When Ti_V in cubic VWMoMn (F-43m, #216) (sublattice concentration 1/8) is calculated with MACE-MPA-0 (machine-learned potential), the ΔE_sub is -0.55 eV. When the (1 0 0) tetragonal BaAuZn2Si surface (I4mm, #107) (slab thickness = 8.8 Å) is calculated with LDA (remark: doubtful: it includes the strain energy of another functional's geometry), the surface energy is 0.98 J/m2. When neutral V_Hf in hexagonal MgHf2C (P6_3/mmc, #194) (32 atoms per supercell) is calculated with r²SCAN, the average DOS within approximately ±0.4 eV of the Fermi level is 0.604 states/eV per atom. When Al2Ga4P5As (P1) is calculated with HSE06, the transverse sound velocity v_t of the polycrystalline aggregate is 3.778 km s⁻¹ and the Debye temperature (elastic) is 453.4 K.